According to PBEsol, NaZnCoH<sub>6</sub> [No. 149] has a shear modulus (Hill average) of 18.96 GPa, a Young's modulus (Hill average) of 49.54 GPa, an elastic constant C11 of 119.4 GPa, an elastic constant C12 of 49.99 GPa and an elastic constant C13 of 17.96 GPa.

According to PBEsol, Fe<sub>3</sub>Co<sub>4</sub>Ni<sub>5</sub> [No. 25] has a density of states within about 0.4 eV of the Fermi level of 0.916 states/eV per atom, a spin polarisation near the Fermi level of -40.64 % and a largest spin moment on one atom of 2.686 μB.

At the LDA level, CoFCl [No. 11] (90° spin spiral) shows a calculated band gap of 0.00 eV.

According to r2SCAN+SOC, Pd<sub>2</sub>AgSn [No. 123] has a density of states within about 0.2 eV of the Fermi level of 0.580 states/eV per atom.